Simulation summary

With r2SCAN meta-GGA, we obtain for PtSn6Sb [C2/m, no. 12] a Drude plasma energy ħΩ_p of 3.16 eV, an rms Fermi velocity ⟨v_F²⟩^(1/2) of 5.54 ×10⁵ m/s, a product of electrical resistivity ρ and carrier mean free path λ of 29.3 ×10⁻¹⁶ Ω m², a smallest principal plasma frequency of 3.00 eV, a largest principal plasma frequency of 3.33 eV and a ρλ along the most favorable axis of 26.6 ×10⁻¹⁶ Ω m².
With HSE06 hybrid DFT, we obtain for BaUO4 [Pbcm] a calculated lowest direct bandgap of 4.04 eV, a calculated band gap in the presence of spin-orbit coupling of 3.47 eV and a calculated min. direct gap (incl. SOC) of 3.47 eV.
Calculations on KNpVO6 [C2] with r2SCAN shifted to the HSE06 gap yield a direct absorption onset at α = 1 μm⁻¹ of 4.93 eV, a calculated energy difference ΔE (absorption onset minus band gap) of 1.29 eV, a direct absorption onset at α = 10 μm⁻¹ of 5.29 eV, a coefficient of direct absorption for 589 nm light of 0.00 per μm and a photovoltaic efficiency limit of a 0.5 μm film from direct optical transitions of 0.1 %.
Calculations on BaSr2H6 [Immm, no. 71] with r2SCAN meta-GGA yield a r²SCAN energy gap without spin-orbit interaction of 1.37 eV.
With r2SCAN meta-GGA, we obtain for CaPt3AuB [P6/mmm, no. 191] a rigidity modulus of 59.4 GPa, an elastic modulus of 159 GPa, a Poisson's coefficient ν of 0.34, a density ρ of 13.9 g/cm³, an incompressibility K of 162 GPa and a universal anisotropy of 0.55.
Calculations on Li2Cr2Si4O11 [P-1, no. 2] with r2SCAN+U yield a Si–O nearest-neighbor distance of 1.58 Å, a Cr–O nearest-neighbor distance of 1.98 Å and a Li–O nearest-neighbor distance of 1.99 Å.
Calculations on La3Ag8Zn3 [C2/m] with r2SCAN meta-GGA yield a 5d-projected electron count per La site in the occupied bands of 2.5, an EF-referenced center of mass of the occupied La 5d partial DOS of -2.20 eV, a 4f-projected electron count per La site in the occupied bands of 0.2, an EF-referenced center of mass of the occupied La 4f partial DOS of -1.88 eV, a 4d-projected electron count per Ag site in the occupied bands of 9.8 and an EF-referenced center of mass of the occupied Ag 4d partial DOS of -5.09 eV.
With r2SCAN meta-GGA, we obtain for WCuAl2 [Cmmm, no. 65] a calculated band gap in the presence of spin-orbit coupling of 0.00 eV.
Calculations on Ca2Ag2Ga3 [C2/m] with r2SCAN meta-GGA yield a partial DOS of Ca 3d states at EF per eV and Ca atom of 0.43, a partial DOS of Ag 4d states at EF per eV and Ag atom of 0.055, a partial DOS of Ga 4s states at EF per eV and Ga atom of 0.045 and a partial DOS of Ga 4p states at EF per eV and Ga atom of 0.44.
With r2SCAN+rVV10, we obtain for RbKHg2As2 [P-3m1, no. 164] an average QTAIM atomic volume of Rb of 28.6 Å³, an average QTAIM atomic volume of K of 21.4 Å³, an average QTAIM atomic volume of Hg of 31.3 Å³ and an average QTAIM atomic volume of As of 34.1 Å³.
With r2SCAN meta-GGA, we obtain for SnTa3Se6 [P63/mcm, no. 193] a wavelength of the reflectance dip of 500 nm and a dip reflectivity R_dip of 33 %.
Calculations on Na2Li6PtO6 [R-3, no. 148] with r2SCAN meta-GGA yield a hull distance of 21 meV atom⁻¹, an E_coh of 3.99 eV per atom, a density ρ of 4.62 g/cm³ and a formation energy with SOC of -1.710 eV per atom.